| compound | method | remark | result |
|---|---|---|---|
| 2D heterostructure PtTeSe/PtSe₂ | r2SCAN+rVV10 | - | binding energy between the layers 15.5 meV Å⁻²; interfacial distance 3.33 Å; interfacial dipole step ΔV 0.108 eV |
| cubic BaF₂(110)/hexagonal Ba₄Ta₂O₉(0001) interface | r2SCAN+rVV10 with HSE06 band edges | - | valence-band edge of BaF₂ above that of Ba₄Ta₂O₉ -3.01 eV; conduction-band edge of BaF₂ above that of Ba₄Ta₂O₉ 0.228 eV |
| fcc Cu(111)/orthorhombic PtF₄(110) | r2SCAN+rVV10 with HSE06 band edges | this method failed a lab check: a barrier's change between two metals on one substrate | ΦBn 1.06 eV; ΦBp 2.24 eV |
| ZrO₂–Ni₃Mo interface | r2SCAN | a learned potential made the glass | vacuum work function of the electrode cleaved from the insulator 4.46 eV; unrelaxed work of separation 2.07 J m⁻² |